compound; symmetry; case; functional; remark; result; observed
YB₄; P4/mbm; neutral V_Y, Y-rich conditions; r²SCAN; -; formation energy E_f 4.64 eV; -
CaMn(BO3)2; R-3; (01-12) surface, ending in half a plane of O over B, O, half a plane of O and CaMn; r2SCAN+U; -; O surface-atom displacement along the outward normal, referenced to the slab center -1.82 angstrom; -
CuSbF6; Fm-3m; (110) surface, ending in 2 F over CuSbF2; r²SCAN; -; F surface-atom displacement along the outward normal, referenced to the slab center 0.02 angstrom; -
K₇BaY₂B₁₅O₃₀; R32; F_O, 18f position, fractional coordinates 0.04, 0.15, 0.63, synthesis conditions most favouring the defect; r2SCAN with HSE06 band edges; -; midgap formation energy 0.44 eV; -
Sr₆CaZr(BO₃)₆; R-3; neutral V_Sr, Sr-rich conditions; r²SCAN; -; formation energy E_f 10.02 eV; -
BaAu; Pnma; (001) surface, ending in BaAu over BaAu; r²SCAN; -; surface energy 0.47 J/m²; -
monoclinic HfO2; P21/c; N on O's site next to Ta on Hf's site; HSE; "N_O–Ta_Hf(+6) has rearranged away from the named sites; N_O–Ta_Hf(+6) may not be converged; the host may rearrange around N_O(+6); N_O(+6) may not be converged"; complex binding energy (positive = bound) for Fermi level at the host's own trapped hole's level -1.38 eV; -
CoNiMnGa; Fm-3m; statistically disordered mixed crystal; r²SCAN; -; average volume per atom 11.8 Å3/atom; -
BaSbO2Cl; Cmcm; Sn on Sb's site; r2SCAN with HSE06 band edges; -; "donor level (1+/0) above E_v 0.78 eV; donor level (1+/0) below E_c 3.20 eV; acceptor level (0/1−) above E_v 1.44 eV; acceptor level (0/1−) below E_c 2.54 eV"; -
C₈H₆Br₂CdN₄; Cmcm; (001)-oriented surface, terminated by Br over CdC₈N₄H₆; r2SCAN+rVV10; -; surface energy 0.24 J/m²; -
TlZnPO₄; P2₁; (101)-oriented surface, terminated by O over Tl₂O, from the bulk band edges; HSE; -; IP 6.98 eV; -
Ni₇PtSi₈; P-1; (001)-oriented surface, terminated by Ni₄Si₄ over Ni₃PtSi₄; r²SCAN; -; electron work function 4.84 eV; -
Zr(AsO₄)F; C2/m; (110)-oriented surface, terminated by F over O, from the bulk band edges; HSE; -; IP 10.26 eV; -
TlPrTe₂; R-3m; (10-110)-oriented surface, terminated by Te over TlPr, from the bulk band edges; r2SCAN+rVV10; 4f levels left out; IP 4.31 eV; -
Ag2ZnI4; Pmn21; (110) surface, ending in Zn over I, from the bulk band edges; r2SCAN+rVV10; -; IP 6.08 eV; -
CaBiO2F; P21/m; (100) surface, ending in F over CaBi; r²SCAN; -; surface energy 0.39 J/m²; -
cubic BaZrO₃; -; -; r2SCAN with HSE06 band edges; -; "p-type Fermi-level pinning energy relative to the valence band maximum 0.85 eV; E_C − E_F at the n-type dopability limit -0.66 eV"; -
Na2LuMoO4(PO4); Ibca; Zr on Lu's site; r2SCAN with HSE06 band edges; further charges may be stable; "donor level (1+/0) above E_v 3.84 eV; donor level (1+/0) below E_c 1.87 eV"; -
MgCd₄S₅; R3m; Mg_Cd, 3a position (0, 0, 0.8), optimal growth conditions for forming this defect; r2SCAN+rVV10 with HSE06 band edges; -; "formation energy E_f of the defect with charge +2 for a Fermi level at the top of the valence band 0.92 eV; formation energy E_f of the defect with charge 0 for a Fermi level at the top of the valence band 0.06 eV"; -
CrVMoO₇; P-1; -; r2SCAN+U; -; formation enthalpy -2.18 eV atom⁻¹; -
Zn₂SnGeAs₄; I-4; (110)-oriented surface, terminated by As over ZnGe, from the bulk band edges; HSE; -; IP 5.31 eV; -
Bi₃ScO₆; R-3; (10-10)-oriented surface, terminated by Bi over Bi, O (out of 3 O), O, 2 O (out of 3 O) and BiO; r²SCAN; -; surface energy 0.37 J/m²; -
TaNiP; Pnma; (210) surface, ending in P over Ta; r²SCAN; -; P surface-atom displacement along the outward normal, referenced to the slab center 0.03 angstrom; -
Fe₂Si; P-3m1; neutral V_Si, Si-rich conditions; r²SCAN; ends as Fe on Si's site beside a vacancy of Fe; "unrelaxed formation energy E_f 3.25 eV; Δμ_tot 3.7 μ_B"; -
thoreaulite (SnTa₂O₆); -; (100)-oriented surface, terminated by half a plane of Sn over O; r²SCAN; -; Sn surface-atom displacement along the outward normal, referenced to the slab center -0.46 angstrom; -
CrH2; I4/mmm; (101) surface, ending in H over Cr; r²SCAN; -; directionally averaged tensile surface stress 2.6 N/m; -
MgGa₂SnAs₄; I-42m; V_Mg; r2SCAN+rVV10 with HSE06 band edges; -; "unpaired-electron count n_unp at a net charge of +2 0.00; unpaired-electron count n_unp at a net charge of 0 0.00; unpaired-electron count n_unp at a net charge of -1 1; unpaired-electron count n_unp at a net charge of -2 0.00"; -
La6WO12; R-3; (0001) surface, ending in 3 O over 3 O and 3 La, from the bulk band edges; HSE; -; IP 6.43 eV; -
Ba3Al2N4; Pnna; -; r²SCAN; -; "E above hull 0.0 meV per atom; E_coh 4.73 eV atom⁻¹; mass per unit volume 5.44 g/cm³"; density = 5.457 g/cm³ (orthorhombic, single crystal, calculated from lattice parameters)
LaAu2GaSn; P4/nmm; (101) surface, ending in half a plane of La over AuGa; r²SCAN; -; directionally averaged tensile surface stress 0.6 N/m; -
Cu2CdGeTe2S2; C2; In on Cd's site; r2SCAN with HSE06 band edges; -; "donor level (1+/0) above E_v 1.03 eV; donor level (1+/0) below E_c 0.01 eV"; -
Sr₂CaMoO₆; P2₁/c; (010)-oriented surface, terminated by O over O and Sr; r²SCAN; -; O surface-atom displacement along the outward normal, referenced to the slab center -0.37 angstrom; -